DFT results

compound & symmetry & functional & remark & highest phonon wavenumber at q = 0 (without LO–TO splitting) [1/cm] \\
\hline
Sr3As2 & P-3m1 & DFT (PBEsol) & without LO-TO splitting & 160 \\